Computed values

Formula  Symmetry  System  Method  Remark  Result
NiRh2  I4/mmm  with the lattice vectors of IrRh2  DFT-PBEsol  -  ħω_p,c 6.355 eV; directionally averaged resistivity–mean free path product 4.292 10⁻¹⁶ Ω m²; resistivity–mean free path product in the basal plane 4.074 10⁻¹⁶ Ω m²; out-of-plane (c-axis) ρλ product 4.808 10⁻¹⁶ Ω m²
WPtAl  P4/nmm  -  DFT-PBEsol  doubtful  ħω_p,c 3.476 eV